DFT results

Formula	Case	Functional	Remark	Net Bader charge on the adsorbate [e]	Vacuum level shift on adsorption [eV]
tBuCOOH adsorbed on hydroxylated anatase TiO2(001), with 4.7 terminal OH per nm²	molecular adsorbate, areal density 0.78 nm⁻²	r2SCAN+rVV10	the real surface's reconstruction is left out	0.02	-0.43